Simulation summary

RuNiAl3 (I4mm) / PET-OMat-S (machine-learned potential) / elastic constant C44 104.8 GPa / νH 0.261 / isotropic aggregate VP 6.802 km/s / transverse elastic wave velocity in the polycrystal 3.869 km/s / Debye characteristic temperature from elastic data 540.1 K
Mo3ReS5Se3 (Pm, #6) / PBE (remark: doubtful: it includes the strain energy of another functional's geometry) / ΔHf -0.7 eV/atom
AuAsTe2 (P3m1, #156) / SevenNet-0 (machine-learned potential) (remark: doubtful: it relaxed to a cell whose proportions differ from the given one's by over 8%) / lowest zone-center optical phonon frequency (negative if imaginary) 31.06 1/cm
Pb2HfSnO6 (I4/m, #87) / PBE / density 9.551 g/cc / average nearest-neighbor distance 2.202 angstrom / unit cell dimension a 5.803 angstrom / unit-cell edge length c 8.340 angstrom / mean distance between the lead site and the 8 closest atoms 2.786 angstrom
Sr4AuInN2 (Amm2, #38), +3.6% uniaxial strain along [100], other dimensions held / PBEsol / DOS within ~0.2 eV of EF 0.259 states/eV per atom / strain energy 8.744 meV/atom / longitudinal stress in uniaxial tension (+) or compression (−) 3.146 GPa
Ti3AlN (Pm-3m, #221), at 3 GPa / PBE0 / calculated energy gap 0.0 eV
Ga4Te3Se (P3m1), +2.25% biaxial strain in the (0001) plane, other dimensions held / PBE+D3(BJ) (remark: doubtful: the gap is so narrow that the bands may be inverted) / harmonic average of the effective mass of holes over crystal directions 0.222 mₑ
Ga2AlPAs2 (I-4m2, #119), -2.4% biaxial strain in the (100) plane / PBEsol / volume per atom 21 Å^3/atom
SnC (P63mc), -1.5% uniaxial strain along [1-100] / WC / volume per atom 16 Å^3/atom
Na3LiS4 (P-3m1, #164), -2.4% biaxial strain in the (0001) plane / PBE / calculated direct band gap 1.171 eV
AsSbSTe2, free-standing 2D crystal, +1.5% biaxial strain in its plane / LAK (remark: doubtful) / EA 5.2 eV
alpha-MoO3 (Pnma), +2% uniaxial strain along [100] / LDA / strain energy 0.581 meV/atom / longitudinal stress in uniaxial tension (+) or compression (−) 0.756 GPa
SnHgSeTe (R3m, #160) / LDA / ΔHf -0.3 eV/atom
Pb3ZrTi2O9 (Pmm2, #25), -1% biaxial strain in the (001) plane / PBEsol / unit cell dimension a 3.918 angstrom / b 11.65 angstrom / unit-cell edge length c 4.387 angstrom / density 7.899 g/cc / average nearest-neighbor distance 2.011 angstrom / smallest first-neighbour distance of titanium 1.752 angstrom
Nb2W2As3P5 (Cm, #8) / PBEsol (remark: doubtful: the average over energy may be far from the value at the Fermi level itself, and can even change the other way) / DOS within ~0.4 eV of EF 0.287 states/eV per atom
HfSn2GeO8 (Cmm2, #35), -3% uniaxial strain along [100] / r2SCAN / calculated direct band gap 2.993 eV
Ta2SbVO10 (Pm) / LDA / volume per atom 11 Å^3/atom
Mo3Ga (Pm-3n, #223), on the lattice of Cr3Ga / PBEsol / calculated energy gap 0.0 eV; vs expt.: unstrained Mo3Ga (phase not stated): band gap 0 eV (a metal, no gap)
Zn2PbBi (Pm, #6) / PBE / volume per atom 24 Å^3/atom
Sc2Ge2Te5 (P-3m1, #164) / B3LYP / calculated direct band gap 1.560 eV
Sr4LaV5O15 (C2/m, #12) / PBE+U / ΔHf -3.0 eV/atom
Ru2Ir (C2/c, #15) / TPSS / DOS within ~0.2 eV of EF 0.767 states/eV per atom
YScB2N4 (P4/mmm, #123) / PET-OMAD-S (machine-learned potential) / volume per atom 11 Å^3/atom
stishovite (SiO2) (P4_2/mnm, #136) / LDA / harmonic average of the effective mass of holes over crystal directions 1.225 mₑ